Relaxed structures from a DFT study of Nb on W's site beside P on Se's site in free-standing monolayer 2H-WSe2

They can include metastable forms and reference structures, such as a clean host or a free molecule. Learned potentials proposed many of the starting structures, and made any amorphous part.

A slab (NbPSe71W35, charge +2), relaxed in r2SCAN+rVV10:
108
Lattice="19.7951 0 0 -9.8975 17.143 0 0 0 19" pbc="T T F"
Se -0.002 1.952 7.798
Se -1.648 4.802 7.843
Se 1.647 4.798 7.845
Se -3.305 7.631 7.848
Se 0 7.649 7.841
Se 3.305 7.632 7.846
Se -4.945 10.475 7.85
Se -1.645 10.483 7.845
Se 1.646 10.482 7.846
Se -6.57 13.309 7.848
Se 0 13.338 7.848
Se -1.636 16.188 7.85
Se 3.316 1.889 7.86
Se 6.604 1.902 7.858
Se 9.898 1.91 7.854
Se 13.194 1.904 7.862
Se 16.482 1.886 7.866
Se 4.948 4.766 7.853
Se 8.253 4.76 7.854
Se 11.544 4.758 7.856
Se 14.845 4.765 7.856
Se 6.596 7.614 7.851
Se 9.897 7.619 7.854
Se 13.199 7.615 7.852
Se 4.944 10.475 7.85
Se 8.252 10.471 7.855
Se 11.543 10.469 7.855
Se -3.291 13.327 7.851
Se 3.293 13.329 7.853
Se 6.571 13.309 7.85
Se 9.896 13.345 7.867
Se -8.194 16.154 7.853
Se -4.919 16.184 7.855
Se 1.638 16.188 7.852
Se 4.917 16.183 7.856
Se 8.195 16.158 7.861
W 9.898 0.006 9.523
W -1.653 2.895 9.512
W 1.653 2.884 9.51
W 4.951 2.86 9.52
W 8.248 2.856 9.524
W 11.546 2.854 9.526
W 14.848 2.861 9.525
W -3.301 5.731 9.516
W 3.3 5.735 9.514
W 6.602 5.71 9.52
W 9.898 5.719 9.523
W 13.192 5.712 9.523
W 0 5.76 9.513
W -4.949 8.577 9.52
W -1.654 8.583 9.516
W 1.654 8.581 9.515
W 4.95 8.577 9.519
W 8.241 8.565 9.52
W 11.553 8.564 9.521
W -3.29 11.422 9.518
W 0.001 11.437 9.517
W 3.29 11.423 9.519
W 6.595 11.414 9.522
W 9.898 11.435 9.523
W 13.199 11.415 9.521
W -8.2 14.248 9.524
W 8.199 14.25 9.527
W -4.935 14.278 9.522
W -1.647 14.284 9.52
W 1.646 14.282 9.521
W 4.938 14.28 9.525
Nb -9.889 17.133 9.543
W -6.56 17.128 9.529
W -3.275 17.135 9.523
W 3.276 17.136 9.526
W 6.553 17.123 9.535
P -0.003 1.964 10.898
Se 3.305 1.894 11.181
Se 6.601 1.902 11.188
Se 9.896 1.908 11.195
Se 13.194 1.904 11.191
Se 16.493 1.893 11.184
Se -1.645 4.804 11.181
Se 1.645 4.799 11.177
Se 4.945 4.77 11.186
Se 8.251 4.762 11.19
Se 11.544 4.761 11.192
Se 14.849 4.771 11.189
Se -3.301 7.632 11.187
Se 0 7.65 11.188
Se 3.302 7.633 11.188
Se 6.594 7.615 11.188
Se 9.897 7.621 11.189
Se 13.201 7.617 11.19
Se -4.943 10.474 11.189
Se -1.643 10.481 11.188
Se 1.644 10.479 11.188
Se 4.942 10.473 11.189
Se 8.251 10.469 11.188
Se 11.545 10.468 11.188
Se -6.564 13.303 11.197
Se -3.288 13.324 11.189
Se -0.001 13.335 11.19
Se 3.289 13.325 11.19
Se 6.566 13.302 11.2
Se 9.898 13.337 11.184
Se -8.182 16.143 11.196
Se 8.187 16.147 11.194
Se -4.911 16.18 11.195
Se -1.635 16.184 11.194
Se 1.635 16.184 11.195
Se 4.907 16.178 11.202

A slab (NbPSe71W35, charge +2, net moment 2 μB), relaxed in r2SCAN+rVV10:
108
Lattice="19.7951 0 0 -9.8975 17.143 0 0 0 19" pbc="T T F"
Se -0.002 1.949 7.788
Se -1.654 4.809 7.821
Se 1.653 4.796 7.837
Se 0.001 7.64 7.847
Se 3.302 7.633 7.848
Se -1.647 10.485 7.847
Se -8.192 16.156 7.825
Se 4.916 16.177 7.845
Se 3.31 1.897 7.854
Se 6.608 1.904 7.857
Se 9.897 1.906 7.858
Se 13.193 1.906 7.862
Se 16.499 1.891 7.872
Se 4.949 4.762 7.858
Se 8.249 4.762 7.859
Se 11.546 4.76 7.86
Se 14.841 4.762 7.853
Se -3.303 7.631 7.852
Se 6.599 7.616 7.856
Se 9.896 7.616 7.858
Se 13.194 7.618 7.852
Se -4.945 10.473 7.852
Se 1.649 10.483 7.85
Se 4.944 10.471 7.855
Se 8.247 10.472 7.859
Se 11.547 10.469 7.855
Se -6.581 13.315 7.853
Se -3.29 13.33 7.852
Se 0 13.334 7.853
Se 3.293 13.33 7.86
Se 6.581 13.315 7.854
Se 9.896 13.331 7.86
Se -4.924 16.183 7.855
Se -1.641 16.19 7.855
Se 1.643 16.19 7.86
Se 8.197 16.166 7.853
W 6.613 -0.001 9.525
W 9.897 0.003 9.528
W -1.624 2.925 9.503
W 1.632 2.88 9.499
W 4.954 2.851 9.521
W 8.25 2.857 9.528
W 11.543 2.854 9.529
W 14.85 2.858 9.523
W -3.303 5.721 9.513
W -0.007 5.73 9.507
W 3.3 5.735 9.517
W 6.597 5.714 9.525
W 9.898 5.713 9.527
W 13.198 5.718 9.523
W -1.651 8.588 9.517
W 1.654 8.582 9.519
W 4.948 8.57 9.525
W 8.245 8.568 9.526
W 11.548 8.566 9.524
W 14.843 8.573 9.521
W -6.593 11.417 9.522
W -3.294 11.426 9.521
W 0 11.431 9.522
W 3.295 11.424 9.524
W 6.59 11.418 9.526
W 9.9 11.425 9.524
W -8.227 14.263 9.519
W -4.935 14.277 9.523
W -1.645 14.285 9.524
W 1.642 14.283 9.526
W 4.943 14.285 9.527
W 8.222 14.26 9.524
Nb -9.861 17.133 9.518
W -6.573 17.133 9.521
W 3.293 17.141 9.528
W 6.538 17.11 9.531
P -0.009 1.955 10.957
Se 3.285 1.901 11.175
Se 6.601 1.903 11.195
Se 9.896 1.905 11.199
Se 13.199 1.907 11.193
Se 16.52 1.899 11.168
Se -1.648 4.799 11.191
Se 1.643 4.783 11.177
Se 4.942 4.762 11.187
Se 8.247 4.763 11.195
Se 11.549 4.762 11.193
Se 14.85 4.766 11.188
Se -3.298 7.627 11.183
Se -0.001 7.631 11.181
Se 3.297 7.628 11.193
Se 6.597 7.616 11.194
Se 9.897 7.617 11.194
Se 13.198 7.619 11.194
Se -4.944 10.472 11.191
Se -1.647 10.481 11.193
Se 1.646 10.479 11.193
Se 4.942 10.47 11.195
Se 8.248 10.472 11.192
Se 11.549 10.47 11.192
Se -6.581 13.316 11.19
Se -3.291 13.328 11.193
Se -0.002 13.331 11.195
Se 3.292 13.328 11.192
Se 6.582 13.314 11.198
Se 9.899 13.332 11.186
Se -8.193 16.158 11.205
Se -4.927 16.183 11.191
Se -1.643 16.187 11.196
Se 1.643 16.188 11.195
Se 4.914 16.176 11.212
Se 8.204 16.169 11.187

A slab (NbPSe71W35, charge +1, net moment 1 μB), relaxed in r2SCAN+rVV10:
108
Lattice="19.7951 0 0 -9.8975 17.143 0 0 0 19" pbc="T T F"
Se -0.003 1.949 7.789
Se 3.316 1.898 7.848
Se -1.651 4.806 7.829
Se 1.651 4.788 7.849
Se 0.001 7.642 7.847
Se -8.195 16.153 7.823
Se 6.607 1.902 7.86
Se 9.896 1.906 7.862
Se 13.195 1.905 7.866
Se 16.495 1.888 7.872
Se 4.947 4.764 7.861
Se 8.25 4.762 7.862
Se 11.545 4.758 7.863
Se 14.841 4.763 7.855
Se -3.302 7.629 7.855
Se 3.302 7.632 7.852
Se 6.598 7.615 7.862
Se 9.894 7.617 7.862
Se 13.196 7.618 7.857
Se -4.946 10.474 7.856
Se -1.646 10.485 7.852
Se 1.649 10.481 7.857
Se 4.943 10.472 7.86
Se 8.248 10.473 7.863
Se 11.547 10.468 7.858
Se -6.578 13.315 7.854
Se -3.29 13.329 7.855
Se -0.001 13.335 7.858
Se 3.295 13.331 7.864
Se 6.579 13.314 7.856
Se 9.894 13.334 7.866
Se -4.929 16.186 7.862
Se -1.639 16.189 7.856
Se 1.643 16.188 7.863
Se 4.917 16.178 7.85
Se 8.202 16.167 7.859
Nb 0.046 -0.001 9.518
W 3.31 0.002 9.519
W 9.897 0.002 9.53
W -1.63 2.914 9.506
W 1.638 2.857 9.5
W 4.953 2.853 9.521
W 8.247 2.859 9.53
W 11.544 2.853 9.53
W 14.853 2.861 9.524
W -3.303 5.719 9.515
W -0.007 5.741 9.51
W 3.299 5.737 9.52
W 6.598 5.71 9.527
W 9.898 5.714 9.529
W 13.196 5.716 9.525
W -4.949 8.574 9.523
W -1.649 8.585 9.52
W 1.652 8.576 9.522
W 4.947 8.571 9.528
W 8.244 8.569 9.528
W 11.548 8.566 9.526
W -3.293 11.426 9.523
W 0.001 11.432 9.525
W 3.295 11.425 9.528
W 6.59 11.418 9.529
W 9.903 11.426 9.526
W 13.199 11.419 9.524
W -8.221 14.263 9.52
W -4.934 14.274 9.524
W -1.648 14.287 9.526
W 1.643 14.282 9.529
W 4.946 14.285 9.53
W 8.216 14.258 9.526
W -3.28 17.138 9.526
W 3.29 17.139 9.53
W 6.541 17.113 9.532
P -0.013 1.96 10.967
Se 3.29 1.901 11.18
Se 6.599 1.901 11.193
Se 9.895 1.906 11.198
Se 13.201 1.908 11.192
Se 16.517 1.897 11.172
Se -1.646 4.795 11.189
Se 1.64 4.772 11.17
Se 4.94 4.762 11.187
Se 8.248 4.763 11.196
Se 11.548 4.761 11.194
Se 14.849 4.766 11.189
Se -3.298 7.624 11.184
Se -0.002 7.633 11.187
Se 3.297 7.627 11.196
Se 6.596 7.614 11.194
Se 9.896 7.618 11.194
Se 13.2 7.619 11.193
Se -4.945 10.473 11.19
Se -1.647 10.48 11.193
Se 1.646 10.476 11.193
Se 4.942 10.471 11.197
Se 8.25 10.473 11.192
Se 11.549 10.469 11.193
Se -6.579 13.316 11.192
Se -3.291 13.327 11.194
Se -0.003 13.332 11.195
Se 3.294 13.329 11.194
Se 6.581 13.314 11.202
Se 9.898 13.335 11.184
Se -8.197 16.156 11.208
Se -4.935 16.187 11.184
Se -1.642 16.187 11.198
Se 1.642 16.187 11.197
Se 4.916 16.179 11.211
Se 8.211 16.172 11.185

A slab (NbPSe71W35, charge +1, net moment 3 μB), relaxed in r2SCAN+rVV10:
108
Lattice="19.7951 0 0 -9.8975 17.143 0 0 0 19" pbc="T T F"
Se 0 1.95 7.791
Se -1.652 4.798 7.842
Se 1.653 4.799 7.841
Se -8.196 16.162 7.85
Se 8.197 16.162 7.849
Se 3.304 1.895 7.869
Se 6.604 1.904 7.871
Se 9.898 1.906 7.871
Se 13.191 1.904 7.871
Se 16.491 1.895 7.868
Se 4.952 4.763 7.866
Se 8.249 4.761 7.872
Se 11.546 4.761 7.872
Se 14.844 4.763 7.866
Se -3.302 7.631 7.862
Se 0 7.64 7.858
Se 3.302 7.631 7.862
Se 6.599 7.618 7.867
Se 9.898 7.617 7.871
Se 13.196 7.618 7.867
Se -4.945 10.473 7.868
Se -1.648 10.484 7.863
Se 1.648 10.484 7.863
Se 4.945 10.474 7.868
Se 8.248 10.472 7.87
Se 11.548 10.472 7.87
Se -6.579 13.316 7.863
Se -3.292 13.331 7.87
Se 0 13.335 7.867
Se 3.292 13.331 7.87
Se 6.579 13.316 7.863
Se 9.898 13.336 7.875
Se -4.922 16.182 7.861
Se -1.642 16.19 7.87
Se 1.643 16.19 7.87
Se 4.923 16.182 7.862
Nb 0 0.012 9.524
W 9.898 0.002 9.539
W -1.631 2.891 9.507
W 1.629 2.893 9.508
W 4.949 2.858 9.53
W 8.25 2.856 9.539
W 11.545 2.856 9.539
W 14.847 2.857 9.53
W -3.299 5.726 9.525
W 0.001 5.732 9.517
W 3.299 5.726 9.525
W 6.597 5.716 9.535
W 9.898 5.714 9.538
W 13.197 5.716 9.535
W -4.949 8.571 9.534
W -1.651 8.583 9.529
W 1.651 8.583 9.529
W 4.95 8.571 9.534
W 8.246 8.569 9.537
W 11.55 8.568 9.537
W -6.592 11.422 9.536
W -3.294 11.426 9.535
W 0 11.431 9.534
W 3.294 11.427 9.535
W 6.593 11.421 9.536
W 9.897 11.427 9.535
W -8.217 14.261 9.532
W -4.941 14.282 9.536
W -1.644 14.285 9.537
W 1.644 14.285 9.537
W 4.941 14.282 9.536
W 8.217 14.262 9.532
W -6.56 17.125 9.532
W -3.29 17.14 9.537
W 3.289 17.141 9.537
W 6.563 17.126 9.532
P 0 1.96 10.993
Se 3.277 1.903 11.179
Se 6.595 1.906 11.202
Se 9.897 1.906 11.208
Se 13.2 1.906 11.202
Se 16.518 1.903 11.18
Se -1.642 4.78 11.189
Se 1.643 4.781 11.19
Se 4.943 4.763 11.196
Se 8.246 4.763 11.203
Se 11.549 4.762 11.204
Se 14.853 4.763 11.196
Se -3.296 7.624 11.198
Se 0 7.629 11.192
Se 3.297 7.624 11.198
Se 6.597 7.618 11.204
Se 9.898 7.618 11.203
Se 13.199 7.618 11.204
Se -4.944 10.472 11.203
Se -1.647 10.479 11.203
Se 1.647 10.479 11.203
Se 4.944 10.472 11.203
Se 8.248 10.473 11.202
Se 11.548 10.473 11.202
Se -6.581 13.318 11.207
Se -3.293 13.33 11.202
Se 0 13.332 11.206
Se 3.293 13.33 11.203
Se 6.582 13.318 11.207
Se 9.898 13.338 11.193
Se -8.204 16.169 11.203
Se -4.926 16.184 11.209
Se -1.644 16.189 11.206
Se 1.644 16.189 11.206
Se 4.927 16.184 11.208
Se 8.205 16.169 11.204

A slab (NbPSe71W35, net moment 2 μB), relaxed in r2SCAN+rVV10:
108
Lattice="19.7951 0 0 -9.8975 17.143 0 0 0 19" pbc="T T F"
Se 0.002 1.95 7.79
Se 1.65 4.798 7.848
Se 8.199 16.159 7.843
Se 3.306 1.892 7.87
Se 6.601 1.904 7.875
Se 9.899 1.906 7.873
Se 13.191 1.903 7.872
Se 16.482 1.896 7.855
Se -1.65 4.788 7.856
Se 4.951 4.764 7.864
Se 8.249 4.76 7.873
Se 11.545 4.761 7.872
Se 14.846 4.764 7.868
Se -3.301 7.63 7.863
Se 0 7.642 7.856
Se 3.3 7.629 7.865
Se 6.598 7.619 7.87
Se 9.899 7.618 7.873
Se 13.197 7.617 7.871
Se -4.944 10.473 7.87
Se -1.648 10.482 7.867
Se 1.647 10.484 7.866
Se 4.945 10.475 7.87
Se 8.247 10.472 7.87
Se 11.546 10.474 7.874
Se -6.577 13.315 7.862
Se -3.293 13.332 7.873
Se 0.001 13.336 7.87
Se 3.291 13.33 7.869
Se 6.578 13.316 7.863
Se 9.9 13.339 7.879
Se -8.199 16.164 7.855
Se -4.922 16.181 7.863
Se -1.642 16.189 7.871
Se 1.641 16.189 7.868
Se 4.929 16.185 7.871
W 9.897 0 9.539
W 16.479 0.001 9.528
Nb 19.783 0.015 9.522
W -1.643 2.859 9.506
W 1.631 2.885 9.511
W 4.944 2.863 9.531
W 8.25 2.855 9.539
W 11.547 2.858 9.539
W 14.85 2.855 9.529
W -3.3 5.73 9.526
W 0.005 5.745 9.519
W 3.302 5.723 9.526
W 6.597 5.714 9.535
W 9.897 5.714 9.538
W 13.196 5.711 9.535
W -4.947 8.572 9.536
W -1.65 8.577 9.531
W 1.648 8.582 9.53
W 4.947 8.574 9.534
W 8.246 8.569 9.537
W 11.55 8.569 9.537
W -6.591 11.422 9.537
W -3.295 11.426 9.536
W -0.001 11.433 9.535
W 3.294 11.427 9.535
W 6.595 11.422 9.536
W 9.894 11.428 9.536
W -8.21 14.259 9.533
W -4.944 14.282 9.537
W -1.644 14.285 9.538
W 1.647 14.287 9.537
W 4.938 14.276 9.535
W 8.213 14.267 9.531
W -6.557 17.127 9.533
W -3.287 17.137 9.538
W 3.282 17.138 9.536
P 0.007 1.963 10.993
Se 3.281 1.9 11.181
Se 6.593 1.906 11.198
Se 9.899 1.906 11.205
Se 13.201 1.904 11.199
Se 16.511 1.903 11.189
Se -1.64 4.768 11.177
Se 1.642 4.781 11.187
Se 4.943 4.764 11.198
Se 8.246 4.762 11.202
Se 11.548 4.762 11.204
Se 14.854 4.762 11.194
Se -3.296 7.623 11.2
Se 0 7.632 11.198
Se 3.296 7.623 11.196
Se 6.595 7.618 11.201
Se 9.898 7.619 11.202
Se 13.2 7.616 11.201
Se -4.943 10.472 11.203
Se -1.647 10.476 11.201
Se 1.646 10.479 11.202
Se 4.944 10.474 11.201
Se 8.247 10.473 11.202
Se 11.546 10.475 11.2
Se -6.58 13.317 11.21
Se -3.294 13.331 11.202
Se 0.001 13.333 11.204
Se 3.292 13.33 11.203
Se 6.58 13.319 11.206
Se 9.898 13.341 11.189
Se -8.209 16.172 11.198
Se -4.926 16.184 11.209
Se -1.643 16.188 11.207
Se 1.644 16.189 11.207
Se 4.935 16.189 11.196
Se 8.206 16.167 11.205

A slab (NbPSe71W35), relaxed in r2SCAN+rVV10:
108
Lattice="19.7951 0 0 -9.8975 17.143 0 0 0 19" pbc="T T F"
Se 0 1.95 7.8
Se -1.653 4.808 7.841
Se 1.651 4.804 7.847
Se 0 7.645 7.847
Se -8.19 16.157 7.837
Se 3.308 1.891 7.871
Se 6.604 1.904 7.865
Se 9.898 1.907 7.864
Se 13.194 1.906 7.868
Se 16.493 1.89 7.877
Se 4.945 4.76 7.863
Se 8.248 4.76 7.863
Se 11.547 4.759 7.864
Se 14.847 4.761 7.862
Se -3.302 7.635 7.853
Se 3.3 7.635 7.851
Se 6.598 7.614 7.86
Se 9.897 7.614 7.859
Se 13.196 7.615 7.86
Se -4.944 10.472 7.852
Se -1.648 10.484 7.852
Se 1.648 10.484 7.852
Se 4.943 10.471 7.852
Se 8.247 10.471 7.856
Se 11.547 10.47 7.856
Se -6.581 13.314 7.858
Se -3.29 13.329 7.855
Se 0 13.335 7.854
Se 3.291 13.329 7.855
Se 6.582 13.315 7.858
Se 9.898 13.331 7.858
Se -4.921 16.181 7.858
Se -1.64 16.19 7.858
Se 1.641 16.191 7.859
Se 4.919 16.18 7.857
Se 8.194 16.163 7.851
W 9.897 0.001 9.528
W -1.631 2.91 9.514
W 1.63 2.892 9.512
W 4.949 2.851 9.527
W 8.249 2.857 9.53
W 11.545 2.857 9.531
W 14.851 2.854 9.529
W -3.308 5.737 9.519
W -0.002 5.749 9.511
W 3.304 5.741 9.52
W 6.596 5.71 9.527
W 9.897 5.713 9.528
W 13.198 5.712 9.527
W -4.948 8.575 9.522
W -1.65 8.585 9.519
W 1.65 8.583 9.519
W 4.946 8.574 9.522
W 8.248 8.568 9.523
W 11.546 8.568 9.523
W -6.589 11.413 9.521
W -3.296 11.427 9.521
W 0 11.433 9.52
W 3.296 11.426 9.521
W 6.588 11.413 9.521
W 9.897 11.425 9.52
W -8.23 14.262 9.519
W -4.934 14.275 9.523
W -1.645 14.284 9.523
W 1.644 14.284 9.523
W 4.935 14.276 9.524
W 8.229 14.264 9.521
W -6.559 17.127 9.529
W -3.283 17.139 9.527
W 3.284 17.139 9.528
W 6.55 17.12 9.535
Nb 9.916 17.105 9.527
P -0.004 1.95 10.913
Se 3.29 1.892 11.178
Se 6.601 1.902 11.194
Se 9.897 1.905 11.196
Se 13.196 1.904 11.193
Se 16.51 1.892 11.178
Se -1.65 4.807 11.183
Se 1.646 4.801 11.179
Se 4.941 4.765 11.189
Se 8.247 4.763 11.193
Se 11.547 4.763 11.194
Se 14.852 4.767 11.19
Se -3.299 7.634 11.189
Se -0.001 7.641 11.186
Se 3.298 7.635 11.191
Se 6.597 7.618 11.187
Se 9.897 7.619 11.19
Se 13.197 7.619 11.188
Se -4.943 10.473 11.19
Se -1.648 10.483 11.188
Se 1.647 10.482 11.187
Se 4.942 10.472 11.19
Se 8.247 10.473 11.186
Se 11.547 10.472 11.186
Se -6.581 13.312 11.185
Se -3.29 13.326 11.19
Se 0 13.332 11.19
Se 3.29 13.326 11.189
Se 6.581 13.311 11.186
Se 9.899 13.328 11.182
Se -8.186 16.149 11.199
Se -4.917 16.175 11.194
Se -1.641 16.185 11.194
Se 1.64 16.186 11.194
Se 4.912 16.172 11.2
Se 8.193 16.155 11.19

A slab (NbPSe71W35, charge +1, net moment 3 μB), relaxed in HSE06:
108
Lattice="19.7233 0 0 -9.8616 17.0809 0 0 0 19" pbc="T T F"
Se 0 1.943 7.795
Se -1.647 4.785 7.833
Se 1.647 4.785 7.832
Se 3.293 1.888 7.87
Se 6.58 1.898 7.87
Se 9.862 1.899 7.87
Se 13.143 1.898 7.871
Se 16.43 1.888 7.87
Se 4.935 4.747 7.865
Se 8.22 4.744 7.872
Se 11.504 4.744 7.872
Se 14.788 4.747 7.865
Se -3.291 7.603 7.862
Se 0 7.611 7.86
Se 3.291 7.603 7.862
Se 6.576 7.59 7.866
Se 9.862 7.589 7.872
Se 13.148 7.591 7.866
Se -4.927 10.435 7.868
Se -1.642 10.446 7.861
Se 1.642 10.446 7.861
Se 4.927 10.435 7.868
Se 8.218 10.434 7.87
Se 11.506 10.434 7.87
Se -6.554 13.267 7.86
Se -3.28 13.283 7.871
Se 0 13.286 7.866
Se 3.28 13.283 7.871
Se 6.554 13.267 7.86
Se 9.862 13.287 7.876
Se -8.166 16.103 7.851
Se -4.902 16.122 7.858
Se -1.636 16.132 7.87
Se 1.636 16.132 7.87
Se 4.903 16.123 7.859
Se 8.166 16.103 7.851
Nb -0.001 0.01 9.521
W 9.862 0.004 9.535
W 4.932 2.849 9.527
W 8.221 2.845 9.535
W 11.502 2.845 9.535
W 14.792 2.849 9.527
W -1.627 2.895 9.498
W 1.626 2.896 9.499
W -3.285 5.702 9.52
W 0 5.703 9.511
W 3.285 5.702 9.52
W 6.574 5.697 9.531
W 9.862 5.693 9.534
W 13.15 5.697 9.531
W 4.933 8.539 9.53
W 8.214 8.537 9.533
W 11.509 8.537 9.533
W 14.79 8.539 9.53
W -1.647 8.553 9.525
W 1.647 8.553 9.524
W -6.569 11.382 9.532
W -3.281 11.383 9.531
W 0 11.389 9.53
W 3.281 11.383 9.531
W 6.57 11.382 9.532
W 9.862 11.385 9.532
W -8.183 14.206 9.528
W -4.926 14.233 9.532
W -1.637 14.233 9.533
W 1.637 14.233 9.533
W 4.926 14.232 9.532
W 8.184 14.207 9.528
W -6.531 17.058 9.528
W -3.279 17.078 9.533
W 3.279 17.078 9.533
W 6.533 17.059 9.528
P 0 1.95 10.979
Se 3.263 1.897 11.167
Se 6.571 1.899 11.195
Se 9.862 1.899 11.201
Se 13.152 1.9 11.195
Se 16.461 1.897 11.168
Se 4.925 4.747 11.189
Se 8.216 4.745 11.195
Se 11.507 4.745 11.196
Se 14.799 4.747 11.189
Se -1.635 4.764 11.185
Se 1.636 4.765 11.186
Se -3.285 7.595 11.189
Se 0 7.598 11.18
Se 3.285 7.595 11.188
Se 6.573 7.59 11.197
Se 9.862 7.591 11.196
Se 13.151 7.59 11.197
Se -4.926 10.434 11.194
Se -1.64 10.44 11.196
Se 1.64 10.44 11.196
Se 4.926 10.434 11.194
Se 8.218 10.434 11.194
Se 11.506 10.434 11.194
Se -6.556 13.269 11.202
Se -3.281 13.281 11.193
Se 0 13.283 11.198
Se 3.281 13.281 11.194
Se 6.556 13.269 11.202
Se 9.862 13.289 11.184
Se -8.174 16.11 11.194
Se -4.906 16.125 11.205
Se -1.638 16.131 11.198
Se 1.638 16.131 11.198
Se 4.907 16.125 11.204
Se 8.174 16.11 11.195

A slab (NbPSe71W35, net moment 2 μB), relaxed in HSE06:
108
Lattice="19.7233 0 0 -9.8616 17.0809 0 0 0 19" pbc="T T F"
Se 0.002 1.941 7.793
Se 1.645 4.781 7.846
Se 8.169 16.101 7.844
Se 3.296 1.885 7.869
Se 6.578 1.898 7.876
Se 9.863 1.899 7.874
Se 13.143 1.897 7.874
Se 16.419 1.89 7.852
Se 4.934 4.748 7.864
Se 8.22 4.743 7.874
Se 11.503 4.745 7.873
Se 14.791 4.747 7.87
Se -1.645 4.77 7.856
Se -3.289 7.601 7.864
Se -0.001 7.614 7.856
Se 3.288 7.601 7.866
Se 6.574 7.591 7.871
Se 9.863 7.591 7.874
Se 13.149 7.589 7.873
Se -4.926 10.435 7.872
Se -1.642 10.443 7.868
Se 1.641 10.445 7.867
Se 4.927 10.437 7.871
Se 8.217 10.434 7.871
Se 11.505 10.436 7.875
Se -6.552 13.267 7.86
Se -3.281 13.283 7.875
Se 0.001 13.287 7.871
Se 3.279 13.283 7.87
Se 6.553 13.267 7.862
Se 9.864 13.291 7.882
Se -8.171 16.106 7.857
Se -4.904 16.122 7.862
Se -1.635 16.13 7.871
Se 1.635 16.131 7.87
Se 4.912 16.127 7.874
W 9.862 0.001 9.537
W 16.42 0.007 9.525
Nb 19.71 0.014 9.518
W -1.644 2.846 9.5
W 8.221 2.846 9.536
W 11.505 2.849 9.537
W 14.797 2.845 9.528
W 1.626 2.877 9.505
W 4.926 2.855 9.527
W -3.289 5.709 9.524
W 0.006 5.722 9.515
W 3.291 5.702 9.522
W 6.573 5.693 9.532
W 9.862 5.694 9.536
W 13.148 5.692 9.534
W -4.929 8.54 9.534
W -1.644 8.545 9.528
W 1.641 8.55 9.527
W 4.929 8.542 9.532
W 8.216 8.539 9.534
W 11.509 8.538 9.535
W -6.567 11.383 9.535
W -3.283 11.384 9.534
W 0 11.39 9.533
W 3.281 11.386 9.533
W 6.572 11.382 9.533
W 9.857 11.385 9.533
W -8.175 14.205 9.53
W -4.928 14.231 9.534
W -1.638 14.234 9.535
W 1.641 14.235 9.535
W 4.922 14.222 9.533
W 8.178 14.216 9.528
W -6.529 17.067 9.529
W -3.276 17.074 9.534
W 3.27 17.077 9.534
P 0.008 1.954 10.982
Se 3.269 1.894 11.174
Se 6.569 1.9 11.191
Se 9.863 1.899 11.199
Se 13.152 1.898 11.193
Se 16.451 1.897 11.185
Se -1.633 4.748 11.17
Se 4.926 4.748 11.192
Se 8.216 4.745 11.196
Se 11.506 4.746 11.199
Se 14.8 4.746 11.189
Se 1.637 4.763 11.181
Se -3.284 7.594 11.195
Se 0 7.602 11.191
Se 3.284 7.594 11.189
Se 6.572 7.591 11.194
Se 9.862 7.592 11.196
Se 13.152 7.589 11.196
Se -4.925 10.434 11.197
Se -1.641 10.438 11.195
Se 1.641 10.44 11.196
Se 4.927 10.435 11.194
Se 8.217 10.435 11.197
Se 11.504 10.438 11.194
Se -6.555 13.269 11.207
Se -3.282 13.283 11.195
Se 0.001 13.284 11.198
Se 3.281 13.282 11.197
Se 6.556 13.27 11.202
Se 9.862 13.293 11.18
Se -8.18 16.115 11.188
Se -4.908 16.125 11.203
Se -1.637 16.13 11.2
Se 1.638 16.13 11.201
Se 4.919 16.131 11.188
Se 8.176 16.109 11.198
